Simulation summary

Compound, Symmetry, Method, Formation energy [eV/atom]
Pt2TiLaGe2, #164, SevenNet-l3i5 (machine-learned potential), -1.0